compound	symmetry	system	theory	average distance from the dopant site to its 6 nearest neighbors [Å]	volumetric strain based on volume per atom [%]
ScTlIn2Cl6	R3, rhombohedral	Mg dopant on a Tl site, 1/4 substitution	PBEsol	2.823	-2.439
Zr2Ti5N7	R-3m, rhombohedral	Pb dopant on a Ti site (site 3 of 3), 20% Pb doping	r2SCAN	2.930	15.51